Simulation summary

1. trirutile-type Li2TiF6, keeping the Li2MnF6 lattice: GGA-PBE mean nearest-neighbour distance 1.913 angstrom, average nearest-neighbor distance at the 6-coordinate Ti site 1.885 angstrom
2. ordered Sc0.8Ga0.2N (space group I4/mmm, tetragonal), keeping the Sc4InN5 lattice: GGA-PBEsol mean nearest-neighbour distance 2.221 angstrom, average nearest-neighbor distance at the 6-coordinate Ga site 2.238 angstrom
3. GaSe, nanosheet, keeping the GaTe lattice: GGA-PBE mean nearest-neighbour distance 2.545 angstrom, height difference Δz between the highest and lowest atoms 4.561 angstrom, average nearest-neighbor distance at the 3-coordinate Se site 2.595 angstrom
4. CdI2, nanosheet, -2% in-plane biaxial strain: r²SCAN mean nearest-neighbour distance 2.994 angstrom, height difference Δz between the highest and lowest atoms 3.511 angstrom, minimum first-shell coordination distance d_min of I 2.994 angstrom, longest I–neighbour distance in the first coordination sphere 2.994 angstrom